Computed values

RPA@PBEsol gives tetragonal VNi (P4/mmm, #123) (remark: doubtful: it includes the strain energy of another functional's geometry) a heat of formation of -0.2 eV/atom.
r2SCAN predicts that tetragonal PtSeO4 (I-4, #82) (remark: without LO-TO splitting) has a highest Γ-point phonon frequency of 770 1/cm.